L21 SnCo₂Fe was studied in PBEsol+SOC, where its D(E) averaged from about 0.2 eV below to about 0.2 eV above E_F equals 1.186 states/eV per atom, its highest spin magnetic moment among all atomic sites equals 2.900 μ_B and its max. abs. orbital moment on a single atom equals 0.081 μ_B.

HfAgZn₄ intermetallic (P4/mmm) was studied in PET-MAD-S 1.6 (machine-learned potential), where its average volume per atom equals 15.7 Å³/atom.

Ru₂LaSi₂B (P4/mmm) was studied in PET-OMat-S (machine-learned potential), where its enthalpy of formation equals -0.65 eV atom⁻¹.

Sr₂CAs₂BrI (Cm) was studied in r2SCAN meta-GGA, where its average volume per atom equals 32.9 Å³/atom.

Within optB88-vdW, HfAg intermetallic (P4/nmm) is found to have a D(E) averaged from about 0.4 eV below to about 0.4 eV above E_F of 0.518 states/eV per atom.

the tantalum tungsten molybdenum carbide Ta₂WMo₂C₅ (P3m1) was studied in DFT (PBEsol) (remark: without LO-TO splitting), where its top zone-centre optical mode equals 734 cm^-1.

Within r2SCAN meta-GGA, Ag2CdSiSe3Te (Cm) (+3% biaxial strain in the (100) plane, other dimensions held) is found to have a lowest zone-centre optic mode frequency (negative when imaginary) of 30.57 cm^-1.

Within DFT (PBEsol), Ag2SiSe3 (P21/c) (-3.6% uniaxial strain along [010], other dimensions held) is found to have an E(ε) − E(0) of 6.774 meV atom⁻¹ and a stress along the uniaxial loading direction (positive for tension) of -2.764 GPa.

Within DFT-LDA, the lithium yttrium sulfide LiYS₂ (I-42d) is found to have a calculated band-gap energy of 2.78 eV.

ZnMg₂ intermetallic (I4/mcm) was studied in HSE06 hybrid DFT, where its D(E) averaged from about 0.2 eV below to about 0.2 eV above E_F equals 0.355 states/eV per atom.

the lutetium palladium zinc oxide Lu₂PdZnO₆ (R-3) was studied in WC, where its enthalpy of formation equals -2.14 eV atom⁻¹.

the hafnium tungsten molybdenum selenide HfWMo₂Se₈ (C2) was studied in r2SCAN+rVV10, where its enthalpy of formation equals -0.77 eV atom⁻¹.

Within r2SCAN+D3(BJ), Na₂AsPS₄ (P1) (remark: without LO-TO splitting) is found to have a top zone-centre optical mode of 514 cm^-1.

Within mBEEF, the manganese palladium platinum oxide MnPdPt₂O₆ (Cmmm) (remark: not the ground state) is found to have a magnetization M of 0.50 μ_B/atom.

Ti2ZnSn (P4/mmm) was studied in DFT (PBEsol), where its Debye characteristic temperature from elastic data equals 325.5 K.

Within HSE06 hybrid DFT, ZnSiP₂ (Cm) is found to have an average bond length from Zn to its 4 closest atoms of 2.366 Å.

MgTiAu₂ intermetallic (P6₃/mmc) (on the lattice of MgScAu2) was studied in PBEsol+DMFT, where its calculated band-gap energy equals 0.00 eV.

the potassium gold bromide K₂AuBr₄ (P4/mmm) was studied in HSE06 hybrid DFT, where its Voigt–Reuss–Hill shear modulus equals 5.74 GPa, its E_VRH equals 14.65 GPa, its second-order elastic constant C11 equals 22.62 GPa, its second-order elastic constant C12 equals 6.96 GPa, its second-order elastic constant C13 equals 4.95 GPa and its second-order elastic constant C33 equals 19.56 GPa.

Within CAM-B3LYP, Ga₃PAsSb (Cm) is found to have a calculated smallest direct gap of 3.571 eV.

Within DFT (PBEsol), Co₂La₂GeSi (P4mm) is found to have an enthalpy of formation of -0.68 eV atom⁻¹.

Within MACE-MPA-0 (machine-learned potential), SnCdCu₂STe₃ (Cm) (at 2 GPa) is found to have an average volume per atom of 27.5 Å³/atom.

B2 AlPd (Pm-3m) (+1.2% biaxial strain in the (001) plane) was studied in HSE06 hybrid DFT (remark: doubtful: the k-mesh, or the interpolation on it, may be too coarse), where its E(ε) − E(0) equals 2.925 meV atom⁻¹ and its mean in-plane stress σ_∥ (positive = tensile) equals 2.586 GPa.

Ca₃Sr₃GeO₈ (C2/m) (+3% biaxial strain in the (001) plane) was studied in r2SCAN meta-GGA, where its static relative permittivity equals 19.3.

TiTa₂Nb₃ intermetallic (P4/mmm) was studied in r2SCAN meta-GGA (remark: without LO-TO splitting), where its top zone-centre optical mode equals 209 cm^-1.